{"compound": "HfNbZn₈Zr₂", "space_group": "No. 8", "system": "Zn_Zr⁰ center (next to 1 Hf, 12 Zn and 3 Zr), 36 atoms/cell", "method": "r2SCAN+SOC", "electronic density of states near the Fermi level (within about 0.4 eV) [states/eV per atom]": 0.738}
{"compound": "Cu₂TaTi₃V₆", "space_group": "No. 160", "method": "HSE06", "electronic density of states near the Fermi level (within about 0.4 eV) [states/eV per atom]": 0.818, "energy of mixing ΔE_mix (reference states: Ti₂V₃Cu and Ta₂V₃Cu, both in space group R3̄m) [meV/atom]": 3.167}
{"compound": "Al₂NP", "space_group": "No. 160", "system": "(112̄0) facet, 3.5 Å thick film", "method": "HSE06", "ionization energy [eV]": 6.46}
{"compound": "Ge₇Mo₃SiTa", "space_group": "No. 6", "system": "Mo_Ge⁰ center (next to 4 Ge, 3 Mo and 1 Ta), 24-atom simulation cell, with respect to the elemental phases", "method": "MACE-MPA-0 (machine-learned potential)", "defect formation energy [eV]": 1.61}
{"compound": "ordered Sc₀.₇₅In₀.₂₅N", "space_group": "No. 59", "system": "(001) facet, 12.7 Å thick film", "method": "r2SCAN+D3(BJ)-ATM+SOC", "electron affinity χ [eV]": 4.29}
{"compound": "F₆FeY", "space_group": "No. 12", "system": "(100) facet, 7.9 Å thick film", "method": "HISS", "maximum spin magnetic moment on a single atom [Bohr magnetons]": 4.336}
{"compound": "Fe₇Si", "space_group": "No. 139", "system": "(100) facet, 5.9 Å thick film", "method": "HISS", "remark": "doubtful: the cells may be in different spin or electronic states, so their differences needn't come from the stated change", "net magnetic moment μ [μB per atom]": 2.53}
{"compound": "CaMg14Zr", "space_group": "P4/mmm", "system": "neutral Mg vacancy (site 2 of 5), 32-atom cell, from the pure elements", "method": "r2SCAN-L", "remark": "doubtful: it includes the strain energy of another functional's geometry", "defect formation energy [eV]": 0.91}
{"compound": "La₂PTe", "space_group": "No. 166", "system": "Hᵢ⁰ center, 28-atom simulation cell, with respect to the elemental phases", "method": "OFR2", "remark": "doubtful: it includes the strain energy of another functional's geometry", "defect formation energy [eV]": -0.21}
{"compound": "Al₃NiTa₂", "space_group": "No. 194", "method": "EAM (force field)", "remark": "doubtful: it relaxed to a cell whose proportions differ from the given one's by over 8%", "GH [GPa]": 33.87, "Young's modulus (Voigt–Reuss–Hill average) [GPa]": 93.09, "C11 [GPa]": 166.4, "C12 [GPa]": 96.35, "C13 [GPa]": 98.69, "C33 [GPa]": 193.5}
{"compound": "Ta4Mo2Zn3Ga", "space_group": "Amm2", "method": "r2SCAN", "electronic density of states near the Fermi level (within about 0.4 eV) [states/eV per atom]": 0.411}
{"compound": "AgPSe", "space_group": "No. 62", "method": "r2SCAN", "remark": "doubtful: the average over energy may be far from the value at the Fermi level itself, and can even change the other way", "electronic density of states near the Fermi level (within about 0.4 eV) [states/eV per atom]": 0.119}
{"compound": "AgCdInS₃", "space_group": "No. 8", "system": "(010) facet, 4.1 Å thick film", "method": "HISS", "computed band gap Eg [eV]": 3.06}
{"compound": "ordered Mg₀.₅Zn₀.₅S", "space_group": "No. 62", "method": "HSE06", "mean atomic volume [Å³/atom]": 20.2}
{"compound": "C₂InSnY₄", "space_group": "No. 187", "system": "(112̄0) facet, 5.4 Å thick film", "method": "PET-OMAD-S (machine-learned potential)", "surface formation energy [J m⁻²]": 1.17}
{"compound": "zircon GdO₄V", "system": "(100) facet, 7.2 Å thick film", "method": "PBEsol", "surface formation energy [J m⁻²]": 0.53}
{"compound": "CrGeO₄", "space_group": "No. 109", "method": "PBEsol", "transverse sound velocity vt of the polycrystalline aggregate [km s⁻¹]": 4.818, "elastic-constant Debye temperature TD [K]": 758.0}
{"compound": "AgAu₃La₂Si₄", "space_group": "No. 115", "system": "Oᵢ⁰ center, 30 atoms/cell", "method": "PBEsol", "electronic density of states near the Fermi level (within about 0.4 eV) [states/eV per atom]": 0.328}
{"compound": "InPd₂", "space_group": "No. 62", "system": "(100) facet, 11.3 Å thick film", "method": "r2SCAN", "electronic density of states near the Fermi level (within about 0.2 eV) [states/eV per atom]": 0.388}
{"compound": "ordered MgS₀.₂Te₀.₄Se₀.₄", "space_group": "No. 8", "method": "HSE06", "ΔEf [eV atom⁻¹]": -1.26}
{"compound": "Nb₂W₅", "space_group": "No. 166", "system": "(0001) facet, 12.9 Å thick film", "method": "MGGAC", "electronic density of states near the Fermi level (within about 0.2 eV) [states/eV per atom]": 0.615}
{"compound": "anti-rutile NTi₂", "system": "O_N center, site fraction 1/8", "method": "optB88-vdW", "electronic density of states near the Fermi level (within about 0.4 eV) [states/eV per atom]": 0.540}
{"compound": "Ba4SnP", "space_group": "P4/mmm", "system": "(101) surface, 9.1 Å film", "method": "HISS+SOC", "remark": "doubtful: it includes the strain energy of another functional's geometry", "surface formation energy [J m⁻²]": 0.33}
{"compound": "Cu2CdGeSe4", "space_group": "Pmn21", "system": "(010) surface, 13.7 Å film", "method": "r2SCAN", "surface formation energy [J m⁻²]": 0.52}
{"compound": "Ba2CuPoO6", "space_group": "Fm-3m", "system": "Te substituting for Po, 1 in 4", "method": "PBEsol", "substitutional energy [eV]": -1.63}
{"compound": "CoGa₇N₈", "space_group": "No. 123", "system": "two widely spaced dopants", "method": "PBEsol+DMFT", "largest persistent d-electron local moment in the paramagnet [Bohr magnetons]": 0.548, "largest instantaneous d-electron local moment [Bohr magnetons]": 1.292}
{"compound": "MgAgAs-type AuErSn", "system": "Liᵢ⁰ center, 24 atoms/cell", "method": "PBEsol", "largest host-atom relaxation distance [angstrom]": 0.086}
{"compound": "IO₂Ta", "space_group": "No. 63", "system": "sheet, layer count 2", "method": "TASK", "hole conductivity effective mass (directional harmonic mean) [m_e]": 0.702}
{"compound": "Au₂InZn₂", "space_group": "No. 127", "system": "(100) facet, 3.9 Å thick film", "method": "r2SCAN+SOC", "remark": "doubtful", "work function [eV]": 4.35}
{"compound": "Br₃ClCs₂F₂Ge", "space_group": "No. 42", "method": "PBEsol", "mean atomic volume [Å³/atom]": 30.5}
{"compound": "NbPdSi", "space_group": "Pnma", "method": "HSE06", "electronic density of states near the Fermi level (within about 0.4 eV) [states/eV per atom]": 0.421}
{"compound": "ordered Ga₀.₅Al₀.₅P₀.₇₅As₀.₂₅", "space_group": "No. 6", "system": "Vac_Al⁰ center (next to 2 As and 2 P), 32 atoms/cell", "method": "r2SCAN", "mean outward NN displacement Δr around the defect [angstrom]": -0.142, "largest host-atom relaxation distance [angstrom]": 0.252}